First-principles data

Formula & Space group & Functional & Result \\
\hline
monoclinic Bi₅In₅La₂ & C2/m & r2SCAN+rVV10 & lanthanum 5d occupation number per atom 2.2; occupied La 5d band center relative to the Fermi level -2.32 eV; lanthanum 4f occupation number per atom 0.2; occupied La 4f band center relative to the Fermi level -1.18 eV; indium 5s occupation number per atom 1.3; occupied In 5s band center relative to the Fermi level -4.94 eV \\
orthorhombic In₄CuPdSc₂ & Amm2 & DFT (r2SCAN) & Vzz(Pd) 4.26 ×10²¹ V/m²; asymmetry parameter of the electric field gradient at Pd 0.37; absolute value of eQV_zz/h at the palladium nucleus 68.0 MHz; highest nuclear quadrupole resonance frequency of palladium 19.9 MHz; Vzz(Cu) 2.08 ×10²¹ V/m²; asymmetry parameter of the electric field gradient at Cu 0.22 \\
Na3LiCr2S6 & C2/m & DFT (r2SCAN) & formation energy per atom -1.09 eV atom⁻¹ \\
C14H12CoN8 & P-1 & r2SCAN+rVV10 & magnetization M 0.09 μ_B/atom \\